First-principles data

formula; symmetry; case; functional; remark; result
In₂Cu₂MgS₅; #8; under biaxial strain of +4.5% in the (010) plane; HSE03; -; theoretical band gap 0.78 eV
NiRuMo₂; #25; -; HISS; -; volume 13.5 Å³/atom
SnC₇Si₄; #1; -; WC; -; density of states within about 0.4 eV of the Fermi level 0.120 states/eV per atom
ordered In₀.₂Al₀.₈P₀.₂As₀.₈; #8; -; DFT (PBEsol); -; energy of formation -0.40 eV/atom
HfO2; Pmn21; +2.25% shear strain between [100] and [010]; PET-OMat-S+D3(BJ) (machine-learned potential); -; "energy relative to the unstrained cell 1.549 meV/atom; shear stress 1.992 GPa"
AlOsMn; #129; uniaxial strain ε = -1% along [100]; PET-OMat-S (machine-learned potential); -; "energy relative to the unstrained cell 1.151 meV/atom; uniaxial stress, positive in tension -2.917 GPa"
ZnAuCsTe₂; #67; -; DFT (PBEsol); -; highest zone-centre vibration of the computed cell 193.7 cm⁻¹
ZnSbP; #24; -; DFT-LDA; -; lowest optical phonon at the zone centre (negative if imaginary) 67.11 cm⁻¹
ordered Ba₃Mg₀.₅Zn₀.₅Se₄; #155; -; SG4; -; "elastic constant C13 18.88 GPa; elastic constant C33 68.49 GPa; elastic constant C44 15.98 GPa; Poisson's ratio (Hill average) 0.270; longitudinal speed of sound in a polycrystal 3.592 km/s; transverse speed of sound in a polycrystal 2.016 km/s"
ordered ZnS₀.₈Te₀.₂; #82; -; OFR2; doubtful: it includes the strain energy of another functional's geometry; energy of formation -0.80 eV/atom
ordered In₀.₅GaAl₀.₅O₃; #148; -; HSE06+BSE; -; refractive index at 589 nm with excitons 1.998
magnesium boron nitride; #176; under 12 GPa; r2SCAN meta-GGA; without LO-TO splitting; top optical phonon 1065 cm-1
ZnCa₃O₄; #221; -; DFT (PBEsol); -; bulk modulus 125 GPa
CdAu2F8; C2/m; -; BEEF-vdW; -; theoretical smallest direct gap 1.735 eV
GaPt₂Sc; #194; -; DFT (PBEsol); -; "elastic constant C33 247.9 GPa; elastic constant C44 48.82 GPa; Poisson's ratio (Hill average) 0.364; longitudinal speed of sound in a polycrystal 4.325 km/s; transverse speed of sound in a polycrystal 1.999 km/s; elastic Debye temperature 261.9 K"
Ag₂Rh₃Sb; #164; under biaxial strain of -2.4% in the (0001) plane; HSE06 hybrid DFT; -; volume 15.2 Å³/atom